Hf2PdCu in P4/mmm | DFT (PBEsol) | mean density of states in a window of roughly ±0.4 eV centred on EF: 0.896 states/eV per atom
Hf3ZrCo4 in R-3m, neutral missing Hf atom (site 1 of 2), periodic cell with 32 atoms | DFT (PBEsol) | mean density of states in a window of roughly ±0.4 eV centred on EF: 0.875 states/eV per atom | spin polarisation in the vicinity of the Fermi level: -0.85 % | net μ_spin per cell: 6.091 μB | maximum spin magnetic moment on a single atom: 0.682 μB
Sr2Pt4Zn3Ga in P-4m2, neutral Ga-on-Zn antisite defect (4-fold site), periodic cell with 30 atoms | DFT (r2SCAN) | mean density of states in a window of roughly ±0.4 eV centred on EF: 0.334 states/eV per atom
MnPt3 in P63/mmc, (0001) surface, 4.5 Å film | DFT (r2SCAN) | surface energy: 1.66 J m⁻²